Calculations on calcium nitride fluoride (space group P-3m1, #164) with GW (G₀W₀@PBEsol) yield a theoretical band gap of 2.5 eV.
Calculations on LiAg (space group Pm-3m) (on the lattice of LiIn) with PW91 yield a density of states within about 0.2 eV of the Fermi level of 0.306 states/eV per atom.